DFT results

B2GP-PLYP-D3(BJ)//ωB97X-D3(BJ) predicts that the gas-phase dissociative ionization e⁻ + LaBr2(NH2) → LaBr2 + NH2⁺ + 2 e⁻ (remark: not checked against measurements) has a thermochemical reaction threshold ΔE(0 K) of 15.20 eV.
PBE0-D3(BJ)//ωB97X-D3(BJ) predicts that the gas-phase dissociative electron attachment e⁻ + Ru(CO)3(NMe3) → Ru(CO)3⁻ + NMe3 (remark: not checked against measurements) has a thermochemical reaction threshold ΔE(0 K) of -0.25 eV.
r2SCAN-D4//ωB97X-D3(BJ) gives the gas-phase dissociative electron attachment e⁻ + Al(GeH3)Cl2 → Al(GeH3)Cl⁻ + Cl (remark: not checked against measurements) a thermochemical reaction threshold ΔE(0 K) of 3.07 eV.
PBE0-D3(BJ)//ωB97X-D3(BJ) gives the gas-phase dissociative ionization e⁻ + SnCl4(SMe2) → SnCl4 + Me2S⁺ + 2 e⁻ (remark: not checked against measurements) a thermochemical reaction threshold ΔE(0 K) of 9.00 eV.
PBE0-D3(BJ)//ωB97X-D3(BJ) predicts that the gas-phase dissociative ionization e⁻ + Te(OH)(OEt) → Te(OH) + OEt⁺ (rearranged) + 2 e⁻ (remark: not checked against measurements) has a thermochemical reaction threshold ΔE(0 K) of 8.61 eV.
B2GP-PLYP-D3(BJ)//ωB97X-D3(BJ) gives the gas-phase dissociative electron attachment e⁻ + AcOtBu → CH3C(O)OC(CH3)2⁻ + CH3 (parent molecule: tert-butyl acetate) (remark: not checked against measurements) a thermochemical reaction threshold ΔE(0 K) of 3.18 eV.
PBE0-D3(BJ)//ωB97X-D3(BJ) predicts that H-atom loss on electron ionization of gaseous C₂H₅ (products: C₂H₄⁺ + H + 2 e⁻) (parent molecule: ethyl radical) (remark: not checked against measurements) has a thermochemical reaction threshold ΔE(0 K) of 11.87 eV.
r2SCAN-D4//ωB97X-D3(BJ) predicts that the loss of O⁻ from ReOF₃ on gas-phase electron attachment to leave neutral ReF₃ (remark: not checked against measurements) has a thermochemical reaction threshold ΔE(0 K) of 5.04 eV.
PBE0-D3(BJ)//ωB97X-D3(BJ) gives the gas-phase dissociative ionization e⁻ + SiCl2(PMe3) → SiCl(PMe3) + Cl⁺ + 2 e⁻ (remark: not checked against measurements) a thermochemical reaction threshold ΔE(0 K) of 17.14 eV.
PBE0-D3(BJ)//ωB97X-D3(BJ) gives the gas-phase dissociative ionization e⁻ + Si(NMe2)3(OEt) → Si(NMe2)3 + OEt⁺ (rearranged) + 2 e⁻ (remark: not checked against measurements) a thermochemical reaction threshold ΔE(0 K) of 11.26 eV.
r2SCAN-D4//ωB97X-D3(BJ) predicts that H-atom loss on electron ionization of gaseous IrHF (products: IrF⁺ + H + 2 e⁻) (remark: not checked against measurements; a ground state's spin is unsure) has a thermochemical reaction threshold ΔE(0 K) of 12.36 eV.
B2GP-PLYP-D3(BJ)//ωB97X-D3(BJ) gives the dissociative (e,2e) ionization of gas-phase Fe(NO)₂ to NO⁺ and neutral Fe(NO) (remark: not checked against measurements; a ground state's spin is unsure) a thermochemical reaction threshold ΔE(0 K) of 11.49 eV.
r2SCAN-D4//ωB97X-D3(BJ) predicts that the gas-phase dissociative electron attachment e⁻ + AlH(NMe2)2 → AlH(NMe2) + NMe2⁻ (remark: not checked against measurements) has a thermochemical reaction threshold ΔE(0 K) of 3.18 eV.
r2SCAN-D4//ωB97X-D3(BJ) gives the gas-phase dissociative ionization e⁻ + TiCl(OMe) → Ti(OMe) + Cl⁺ + 2 e⁻ (remark: not checked against measurements; a ground state's spin is unsure) a thermochemical reaction threshold ΔE(0 K) of 18.33 eV.
B2GP-PLYP-D3(BJ)//ωB97X-D3(BJ) gives the gas-phase dissociative ionization e⁻ + AlH2(NHMe) → AlH(NHMe) + H⁺ + 2 e⁻ (remark: not checked against measurements) a thermochemical reaction threshold ΔE(0 K) of 17.14 eV.
PBE0-D3(BJ)//ωB97X-D3(BJ) gives the gas-phase ion-pair formation e⁻ + MoCp(OH)2 → MoCp(OH)⁺ + OH⁻ + e⁻ (remark: not checked against measurements; a ground state's spin is unsure) a thermochemical reaction threshold ΔE(0 K) of 8.06 eV.
CCSD(T)//ωB97X-D3(BJ) gives the gas-phase dissociative electron attachment e⁻ + CaBr2 → CaBr + Br⁻ (remark: not checked against measurements) a thermochemical reaction threshold ΔE(0 K) of 1.12 eV.
CCSD(T)//ωB97X-D3(BJ) gives the gas-phase dissociative electron attachment e⁻ + RhO(OH)2 → RhO(OH)⁻ + OH (remark: not checked against measurements; some of this molecule's thresholds have a large triples correction) a thermochemical reaction threshold ΔE(0 K) of 0.88 eV.
B2GP-PLYP-D3(BJ)//ωB97X-D3(BJ) gives the loss of H⁻ from SiH(CF₃) on gas-phase electron attachment to leave neutral Si(CF₃) (remark: not checked against measurements) a thermochemical reaction threshold ΔE(0 K) of 2.66 eV.
r2SCAN-D4//ωB97X-D3(BJ) gives the gas-phase electron-impact dissociative ionization ReO₂Br + e⁻ → O⁺ + ReOBr + 2e⁻ (remark: not checked against measurements) a thermochemical reaction threshold ΔE(0 K) of 20.72 eV.
B2GP-PLYP-D3(BJ)//ωB97X-D3(BJ) predicts that the gas-phase dissociative electron attachment e⁻ + SiMe2(iBu) → SiMe(iBu) + CH3⁻ (remark: not checked against measurements) has a thermochemical reaction threshold ΔE(0 K) of 2.72 eV.
r2SCAN-D4//ωB97X-D3(BJ) gives the gas-phase ion-pair formation e⁻ + GeCl2(OiPr) → GeCl2⁻ + OiPr⁺ (rearranged) + e⁻ (remark: not checked against measurements) a thermochemical reaction threshold ΔE(0 K) of 5.97 eV.
PBE0-D3(BJ)//ωB97X-D3(BJ) predicts that dissociative electron capture by RuH₂(PF₃)₃ in the gas phase giving RuH₂(PF₃)₂ + PF₃⁻ (remark: not checked against measurements) has a thermochemical reaction threshold ΔE(0 K) of 2.10 eV.
ωB97M-V//ωB97X-D3(BJ) predicts that the gas-phase dissociative electron attachment e⁻ + Sn(hmds) → Sn + hmds⁻ (hmds: bis(trimethylsilyl)amido) (remark: not checked against measurements; an atom's spin-orbit lowering may be too small) has a thermochemical reaction threshold ΔE(0 K) of 0.61 eV.